{"compound": "c-Si", "system": "substitutional Fe, charge 0, spin 2, about Cs symmetry, nucleus: Si with 4 Si at 2.34 to 2.36 Å, 3.92 Å from the atom with the most spin, mean of 3 alike", "method": "DFT-HSE06", "N↑ − N↓ in the atom's Voronoi cell [electrons]": 0.024, "local s-channel spin population (PAW-sphere projection) [electrons]": 0.002, "integrated p spin density inside the atomic PAW sphere [electrons]": 0.008, "integrated d spin density inside the atomic PAW sphere [electrons]": 0.001}
{"compound": "4H-SiC", "space_group": "P6₃mc, hexagonal", "system": "Si vacancy neighboring N on the C site, 4H polytype, charge -2, spin 1/2, on the hexagonal site of C and the quasi-cubic site of Si, about C1 symmetry, nucleus: Si with 4 C at 1.83 to 1.90 Å, 1.83 Å from the atom with the most spin, the higher in isotropic coupling's size of 2 such", "method": "r2SCAN on HSE06 geometries", "N↑ − N↓ in the atom's Voronoi cell [electrons]": 0.001}